At the r2SCAN+rVV10 level, Tl2Cd3PoTe3 in P21/m shows a magnetization M of 0.00 μB per atom. According to r2SCAN meta-GGA, Ba2CdO2S in R3m, rhombohedral (gap: HSE06, wavelength: 589, thickness: 500) has a calculated Kane energy E_P of the lowest direct interband transition of 1.82 eV. At the r2SCAN meta-GGA level, FeMnNaO6Os in R3, rhombohedral shows a formation enthalpy of -1.59 eV atom⁻¹. At the r2SCAN meta-GGA level, CsPd3Tl3Pb2 in P-3m1 shows a density of 9.19 g/cm3, a signed distance to the hull of all other phases (positive above) of 35 meV per atom, a cohesive energy (E_coh) of 3.00 eV atom⁻¹ and a D(E_F) of 0.77 per eV per atom.